Formula  Symmetry  Functional  Result
Zn4Se2STe  Pm, no. 6  Stillinger-Weber (force field)  VRH shear modulus G 34.33 GPa; polycrystalline Young's modulus (Hill) 90.08 GPa; max. Γ phonon freq. (computed cell) 415.5 cm-1; polycrystalline Poisson's ratio ν (Hill average) 0.312; longitudinal sound speed in the polycrystalline material 4.964 km s⁻¹; shear sound speed (polycrystalline) 2.595 km s⁻¹
Zn7S4Te3  R3m, no. 160  PET-OMat-S (machine-learned potential)  VRH shear modulus G 26.10 GPa; polycrystalline Young's modulus (Hill) 67.28 GPa; single-crystal elastic constant C11 91.60 GPa; single-crystal elastic constant C12 33.24 GPa; single-crystal elastic constant C13 30.62 GPa; single-crystal elastic constant C33 106.3 GPa